With r²SCAN, we obtain for titanium substituted for silicon at the (112)[11̄0] symmetrical tilt grain boundary in C11b-structured WSi₂ (substitutional at a Si site 2.8 Å from the GB plane, one solute per 0.82 nm²) (remark: not checked against measurements) a segregation energy from a substitutional site in bulk WSi2 (negative if bound) of -0.57 eV.
Calculations on Cl on the Si site at the coincidence interface between tetragonal WSi₂(110) and Ti-terminated TiN(111) (one solute atom per 0.71 nm², with TiN strained 1.2% and 0.4% to fit a 4:9 surface-cell match at 0.2° rotation) with r²SCAN (remark: not checked against measurements; an idealized interface, with no sites tried inside the TiN) yield a segregation energy from a substitutional site in bulk WSi2 (negative if bound) (most stable site) of -1.77 eV.